DFT results

## InAl₃N₂As₂ (Pm, no. 6)
DFT (PBE) results
atomic volume: 17.8 Å3/atom

## WC-type niobium(III) nitride, (112̄0) face, 7.3 Å thick
DFT (PBE) results
DOS within ~0.2 eV of EF: 0.560 states/eV per atom

## ZrZnP (P31m, no. 157)
RPBE results
DOS within ~0.4 eV of EF: 0.533 states/eV per atom

## GeSiO₄ (P2₁, no. 4), (001) face, 14.1 Å thick
PBE0@PBE results
theoretical minimum direct energy gap: 5.634 eV

## calcium subnitride (Ca₂N) (R3̄m, no. 166), (112̄0) face, 9.0 Å thick
DFT (PBE) results
theoretical E_gap: 0.00 eV

## PbSnSSe (R3m, no. 160), neutral hydrogen interstitial, 28-site supercell
DFT (LDA) results
theoretical HOMO-LUMO energy gap ΔEHL: 0.000 eV

## TaWMo₂ (Cmm2, no. 35)
MACE-MPA-0 (machine-learned potential) results
atomic volume: 16.4 Å3/atom

## AlGa₃Sb₄ (P4̄3m, no. 215)
SevenNet-l3i5 (machine-learned potential) results
ω_max(Γ) of the simulation cell: 259.4 cm⁻¹
alloy formation enthalpy from the F4̄3m parent compounds GaSb and AlSb: 0.387 meV atom⁻¹

## elemental iron (Fe) (I4/mmm, no. 139), neutral hydrogen interstitial, 32-site supercell
DFT (PBE) results
DOS within ~0.4 eV of EF: 1.249 states/eV per atom
spin polarization near the Fermi level: 1.44 %
total magnetization of the cell: 0.538 μB
highest spin magnetic moment among all atomic sites: 1.709 μB

## ZnGePAs (R3m, no. 160), (112̄0) face, 5.9 Å thick
DFT (LDA) results
DOS within ~0.2 eV of EF: 0.300 states/eV per atom

## vacancy-ordered double perovskite cesium hexabromostannate(IV), (111) face, 18.7 Å thick
DFT (PBEsol) results
CBM depth below vacuum: 4.81 eV

## WMo₇N₈ (Pmm2, no. 25)
WC results
DOS within ~0.4 eV of EF: 0.409 states/eV per atom